compound, symmetry, functional, direct absorption edge (α = 1 μm⁻¹) [eV], computed absorption onset energy minus bandgap [eV], direct absorption edge (α = 10 μm⁻¹) [eV], optical absorption coefficient for vertical transitions at a wavelength of 589 nm [per μm], ideal solar cell efficiency for a 0.5 μm thick absorber with direct absorption only [%]
C12H10CuN4O4, P21/c, r2SCAN+rVV10 shifted to the HSE06 gap, 4.40, 0.90, 4.48, 0.00, 0.1
Cl6CsCuTl, "C2, no. 5", r2SCAN+rVV10 shifted to the HSE06 gap, 3.33, 0.39, 4.30, 0.00, 0.8
KO7Si2U, "P4/mbm, no. 127", r2SCAN+U shifted to the HSE06 gap, 5.22, 1.21, 5.41, 0.00, 0.0
KPuGe2Br8, P-1, r2SCAN+rVV10 shifted to the HSE06 gap, 3.23, 0.28, 4.66, 0.00, 1.4
C26H36N2O4, "P-1, no. 2", r2SCAN+rVV10 shifted to the HSE06 gap, 3.49, 0.00, 3.58, 0.00, 1.3
Ac2K3O6Y, "C2/m, no. 12", r2SCAN shifted to the HSE06 gap, 5.08, 0.32, 5.46, 0.00, 0.0
dolomite calcium magnesium carbonate, -, r2SCAN shifted to the HSE06 gap, 7.69, 0.48, 7.83, 0.00, 0.0
K2PaRbS4, "P2/m, no. 10", r2SCAN+rVV10 shifted to the HSE06 gap, 3.10, 0.36, 3.49, 0.00, 3.1